Simulation summary

In3CrS6 (R3) was studied in r²SCAN, where its electron mass m* in the basal (ab) plane equals 1.5 m_0 and its electron mass parallel to the c-axis equals 1.0 m_0.
claudetite (As2O3) (P21/c) was studied in r2SCAN + spin-orbit coupling, where its r2SCAN band gap with spin-orbit coupling equals 3.14 eV. Experiment gives it a band gap of 4.0 eV (monoclinic).
Sc3B5O12 (Pmna) was studied in r²SCAN, where its average Bader charge of Sc equals 2.15 e, its average Bader charge of B equals 2.44 e and its average Bader charge of O equals -1.55 e.
cesium persulfate (P21/c) was studied in r²SCAN, where its m_e* (DOS) equals 19 m_0, its effective density of states at the conduction band edge at 300 K equals 2.1e+21 cm⁻³, its energy separation to the next conduction band equals 0.00 eV, its valence band DOS mass equals 28 m_0, its hole effective density of states (Nv) at 300 K equals 3.6e+21 cm⁻³ and its energy separation between the two highest valence bands equals 0.00 eV.
Sr2ScAu3Sn4 (P-4m2) was studied in r²SCAN, where its reflectance dip wavelength equals 480 nm and its reflectance at the dip equals 44 %.
MnSbO2(PO4) (Pbcn) was studied in r2SCAN+U, where its splitting between the top valence band and the next same-spin band equals 0.00 eV.
Within r2SCAN+rVV10 shifted to the HSE06 gap, C16H18ClNO3 (P-1) is found to have a calculated offset of the absorption onset above the band gap of 0.30 eV, a photon energy at which the direct absorption coefficient reaches 10 μm⁻¹ of 2.21 eV, an α at 589 nm (direct transitions only) of 0.00 per μm and a maximum theoretical PV efficiency for a 0.5-micrometer-thick absorber (direct absorption only) of 9.5 %.
Within r²SCAN, Pd4CuZn5 (P4/mmm) is found to have a hyperbolic bandwidth of 0.00 eV and an average interband dielectric loss factor ε″ over the 800–2500 nm band of 27.
LaNpO2S (P3m1) was studied in HSE06, where its calculated band-gap energy equals 1.82 eV.
BaNi5P3 (Cmcm) was studied in r²SCAN, where its hyperbolic bandwidth equals 0.00 eV and its average interband dielectric loss factor ε″ over the 800–2500 nm band equals 33.
Fe3Co2 (I4/mmm) was studied in r²SCAN, where its cobalt site moment equals 1.97 μ_B.
Within r²SCAN, CoNi2Pt (P4/mmm) is found to have an average Bader charge of Co of 0.46 e, an average Bader charge of Ni of 0.16 e and an average Bader charge of Pt of -0.79 e.